DFT results

| Compound | Space group | Case | Functional | Result |
|---|---|---|---|---|
| Sc2RuCu | No. 225 | - | vdW-DF2 | density of states within about 0.2 eV of the Fermi level 0.570 states/eV per atom; mean Fermi velocity 5.219 10⁵ m/s |
| ZrAu2Al | No. 194 | -2.4% biaxial strain parallel to (0001), zero out-of-plane strain | GGA-PBEsol | density of states within about 0.2 eV of the Fermi level 0.512 states/eV per atom; energy relative to the unstrained cell 24.87 meV/atom; mean in-plane stress, positive in tension -9.693 GPa |
| In3Al2P5 | C2/m | +1.2% biaxial strain in the (001) plane | GAM | density of states within about 0.2 eV of the Fermi level 0.455 states/eV per atom |
| IrBiTe | No. 31 | - | GGA-PBEsol | density of states within about 0.2 eV of the Fermi level 0.183 states/eV per atom; shear modulus (Hill average) 59.30 GPa; Young's modulus (Hill average) 152.2 GPa; Poisson's ratio (Hill average) 0.283; longitudinal speed of sound in a polycrystal 4.023 km/s; transverse speed of sound in a polycrystal 2.212 km/s |